First-principles data

compound	symmetry	system	method	remark	result	lab value
GaSb	-	fixed InSb cell	PW91	-	Hill shear modulus 20.38 GPa; Hill-averaged Young's modulus 42.27 GPa; C11 38.08 GPa; C12 3.78 GPa; C44 22.88 GPa; polycrystalline Poisson's ratio ν (Hill average) 0.037	unstrained GaSb (cubic, F-43m): Young's modulus 76 GPa (298 K); unstrained GaSb (phase not stated): shear modulus 34.2 GPa (isotropic average); unstrained GaSb (sphalerite, F-43m): Poisson's ratio 0.3
orthorhombic Ba₃O₉SnTi₂	Cmmm	-2.4% [100] uniaxial strain	DFT (r2SCAN)	-	longest Ba–neighbour distance in the first coordination sphere 2.912 Å; ⟨ε_⊥⟩ 0.582 %	-
SnSi4Ge11	Pm	+2% biaxial strain in the (010) plane	DFT (PBEsol)	-	atomic volume 23 Å3/atom	-
cubic GeRb₄S₄	P4̄3m	-3% biaxial strain parallel to (001)	DFT (PBEsol)	doubtful	harmonic mean of the directional hole effective masses 5.186 m0	-
NaGe	I41/acd	-	PBE0@PBE	-	calculated E_g 1.6 eV	-
tetragonal LaP₂Pd₂	I4/mmm	-	DFT (LDA)	-	DOS near E_F (about ±0.2 eV) 0.315 states/eV per atom	-
Co3Ag	I4/mmm	spins ferromagnetic	DFT (PBE)	-	DOS near E_F (about ±0.4 eV) 1.248 states/eV per atom; spin polarisation in the vicinity of the Fermi level -76.03 %; maximum local spin moment 1.785 Bohr magnetons	-
orthorhombic CdHg₂Se₃	Imm2	-	DFT (PBE)	doubtful: it includes the strain energy of another functional's geometry	formation energy -0.4 eV atom⁻¹	-
tetragonal CrO₆SSr₂	I4/m	-	DFT (r2SCAN)	-	net magnetization 0.4 μB/atom	-
Sn2CO2	-	sheet, +6% biaxial strain in its plane	DFT (PBE)	-	CBM depth below vacuum 6.0 eV	-
CdZnTe2	R3m	-	DFT (PBEsol)	-	atomic volume 31 Å3/atom	-
rhombohedral MgO₆Sn₂Zn	R3	fixed MgZnGe₂O₆ cell	GW (G₀W₀@PBEsol)	-	calculated E_g 5.1 eV	-